First-principles data

compound & space group & case & method & remark & Griffith mode-I fracture toughness (lowest over the crack front's directions) [MPa m^0.5] & Griffith mode-I fracture toughness (highest over the crack front's directions) [MPa m^0.5] \\
\hline
SnS$_2$ & P$\bar{3}$m1, No. 164 & (10$\bar{1}$0) cleavage, 1T phase & r2SCAN+rVV10 & this method missed its lab check; leaves out plastic flow and lattice trapping & 0.268 & 0.378 \\
Bi2Se3 & R-3m & cleavage on the (0001) plane, tetradymite structure & r2SCAN+rVV10 & this method missed its lab check; leaves out plastic flow and lattice trapping & 0.104 & 0.106 \\